NiBi2SnO6 (R3)
functional: DFT-PBEsol
unit-cell parameter a: 5.670 Å
unit cell dimension c: 13.93 Å
ρ_calc: 8.878 g/cm³
mean nearest-neighbour distance: 2.099 Å

O2 Si1 (No. 1), (001)-plane biaxial strain: -1%
functional: DFT-PBEsol
unit-cell parameter a: 4.889 Å
unit cell dimension b: 7.039 Å
unit cell dimension c: 7.173 Å
ρ_calc: 1.948 g/cm³
mean nearest-neighbour distance: 1.620 Å
shortest O–neighbor distance in the first coordination shell: 1.608 Å
measured: unstrained O2 Si1 (α-tridymite, triclinic (pseudo-orthorhombic), P1): density 2.281 g/cm³

intermetallic Ag3Cu3Sn2 (No. 6)
functional: DFT-PBEsol
unit-cell parameter a: 7.564 Å
unit cell dimension b: 4.485 Å
unit cell dimension c: 7.653 Å
ρ_calc: 9.670 g/cm³
mean nearest-neighbour distance: 2.741 Å
β angle of the conventional unit cell: 96.17 deg

C2 Fe1 Mn1 O6 (No. 148), (0001)-plane biaxial strain: +3%
functional: DFT-PBE
unit-cell parameter a: 4.905 Å
unit cell dimension c: 15.14 Å
ρ_calc: 3.645 g/cm³
mean nearest-neighbour distance: 1.485 Å
shortest O–neighbor distance in the first coordination shell: 1.302 Å
maximum first-shell bond length around oxygen: 1.302 Å

ordered GaTe0.5Se0.5 (No. 164), -3.6% [0001] uniaxial strain
functional: PBE+D3(BJ)
unit-cell parameter a: 3.954 Å
unit cell dimension c: 15.68 Å
ρ_calc: 5.415 g/cm³
mean nearest-neighbour distance: 2.507 Å
shortest Se–neighbor distance in the first coordination shell: 2.526 Å
maximum first-shell bond length around selenium: 2.526 Å

intermetallic LaScIn6 (No. 123), (001)-plane biaxial strain: +3.6%
functional: DFT-PBEsol
unit-cell parameter a: 4.765 Å
unit cell dimension c: 8.861 Å
ρ_calc: 7.203 g/cm³
mean nearest-neighbour distance: 3.212 Å
shortest In–neighbor distance in the first coordination shell: 3.169 Å
maximum first-shell bond length around indium: 3.370 Å

PbAl2HfO6 (lead aluminum hafnium oxide) (No. 123), P = 6 GPa
functional: DFT-PBE
unit-cell parameter a: 3.685 Å
unit cell dimension c: 7.432 Å
ρ_calc: 8.813 g/cm³
mean nearest-neighbour distance: 1.981 Å
mean distance between the lead site and the 12 closest atoms: 2.747 Å

YSc2GaN4 (yttrium scandium gallium nitride) (No. 119)
functional: DFT-PBEsol
unit-cell parameter a: 4.563 Å
unit cell dimension c: 9.001 Å
ρ_calc: 5.396 g/cm³
mean nearest-neighbour distance: 2.222 Å

intermetallic Eu4PtGa12 (No. 229)
functional: PBE+U
unit-cell parameter a: 8.905 Å

Ge3 Si2 Sn1 (No. 44), +1% [001] uniaxial strain
functional: DFT-r2SCAN
unit-cell parameter a: 4.035 Å
unit cell dimension b: 12.10 Å
unit cell dimension c: 5.794 Å
ρ_calc: 4.610 g/cm³
mean nearest-neighbour distance: 2.436 Å
shortest Sn–neighbor distance in the first coordination shell: 2.602 Å

Dy2Y2Co9Ga5 (R-3m)
functional: DFT-PBE
unit-cell parameter a: 5.201 Å
unit cell dimension c: 34.84 Å

intermetallic Ga4Sn3Pb (No. 121), P = 1 GPa
functional: DFT-PBEsol
unit-cell parameter a: 7.716 Å
unit cell dimension c: 6.124 Å
ρ_calc: 7.672 g/cm³
mean nearest-neighbour distance: 2.812 Å
shortest Sn–neighbor distance in the first coordination shell: 2.788 Å
maximum first-shell bond length around tin: 3.062 Å

Sc2GaAlO6 (scandium gallium aluminum oxide) (No. 8), +0.75% [100] uniaxial strain
functional: DFT-PBEsol
unit-cell parameter a: 11.85 Å
unit cell dimension b: 3.052 Å
unit cell dimension c: 6.348 Å
ρ_calc: 4.277 g/cm³
mean nearest-neighbour distance: 1.924 Å
shortest Al–neighbor distance in the first coordination shell: 1.912 Å

intermetallic Cu4InBi (No. 187), P = 12 GPa
functional: DFT-r2SCAN
unit-cell parameter a: 4.398 Å
unit cell dimension c: 5.359 Å
ρ_calc: 10.69 g/cm³
mean nearest-neighbour distance: 2.513 Å
shortest In–neighbor distance in the first coordination shell: 2.539 Å
maximum first-shell bond length around indium: 2.821 Å

ordered Ge0.75Si0.25O2 (No. 5), +3% [100] uniaxial strain
functional: DFT-PBE
unit-cell parameter a: 7.420 Å
unit cell dimension b: 7.138 Å
unit cell dimension c: 7.172 Å
ρ_calc: 3.270 g/cm³
mean nearest-neighbour distance: 1.709 Å
shortest O–neighbor distance in the first coordination shell: 1.635 Å

HfZr2TiN4 (Pmm2), +3% biaxial strain in the (001) plane
functional: DFT-r2SCAN
unit-cell parameter a: 3.270 Å
unit cell dimension b: 4.637 Å
unit cell dimension c: 6.239 Å
ρ_calc: 8.160 g/cm³
mean nearest-neighbour distance: 2.234 Å
shortest Ti–neighbor distance in the first coordination shell: 2.202 Å

Hf2Nb2VC5 (hafnium niobium vanadium carbide) (No. 160), P = 4.5 GPa
functional: DFT-PBEsol
unit-cell parameter a: 3.139 Å
unit cell dimension c: 38.15 Å
ρ_calc: 10.01 g/cm³
mean nearest-neighbour distance: 2.198 Å
shortest V–neighbor distance in the first coordination shell: 2.122 Å
maximum first-shell bond length around vanadium: 2.140 Å

BaSrSb4O12 (P2/m)
functional: DFT-PBEsol
unit-cell parameter a: 5.305 Å
unit cell dimension b: 9.192 Å
unit cell dimension c: 5.583 Å
ρ_calc: 5.513 g/cm³
mean nearest-neighbour distance: 2.066 Å
β angle of the conventional unit cell: 90.06 deg

CdSnO2 (cadmium tin oxide) (No. 99), P = 2 GPa
functional: PBE+D3(BJ)
unit-cell parameter a: 3.905 Å
unit cell dimension c: 4.173 Å
ρ_calc: 6.868 g/cm³
mean nearest-neighbour distance: 2.195 Å
shortest O–neighbor distance in the first coordination shell: 2.183 Å
maximum first-shell bond length around oxygen: 2.231 Å

Li12 Mn4 O11 S1 (No. 38), (010)-plane biaxial strain: +2%
functional: DFT-PBEsol
remark: not the ground state
unit-cell parameter a: 3.632 Å
unit cell dimension b: 12.66 Å
unit cell dimension c: 13.15 Å
ρ_calc: 2.807 g/cm³
mean nearest-neighbour distance: 1.901 Å
shortest S–neighbor distance in the first coordination shell: 2.224 Å

intermetallic RhCuAl2 (No. 99), (001)-plane biaxial strain: -1%
functional: DFT-PBE
unit-cell parameter a: 3.227 Å
unit cell dimension c: 5.321 Å
ρ_calc: 6.605 g/cm³
mean nearest-neighbour distance: 2.519 Å
shortest Cu–neighbor distance in the first coordination shell: 2.516 Å
maximum first-shell bond length around copper: 2.774 Å

Nb2Co21B6 (niobium cobalt boride) (No. 225)
functional: DFT-PBE
unit-cell parameter a: 10.49 Å
measured: a = 10.52 Å (Cr23C6 type (tau))

ordered Sn0.2Si0.8C (No. 160)
functional: DFT-PBE
unit-cell parameter a: 3.194 Å
unit cell dimension c: 39.42 Å
ρ_calc: 4.164 g/cm³
mean nearest-neighbour distance: 1.910 Å

Al8NAs4Sb3 (P3m1)
functional: DFT-PBEsol
unit-cell parameter a: 4.035 Å
unit cell dimension c: 26.65 Å
ρ_calc: 3.955 g/cm³
mean nearest-neighbour distance: 2.411 Å
shortest Al–neighbor distance in the first coordination shell: 1.856 Å
maximum first-shell bond length around aluminum: 2.678 Å